Computed values

According to GGA-PBEsol, Zr2N (P-3m1, no. 164) has a density of 6.815 g/cm³, a mean distance to the nearest neighbour of 2.258 Å, a lattice constant a of 3.256 Å, a lattice constant c of 5.215 Å and a shortest distance from Zr to another atom of 2.258 Å.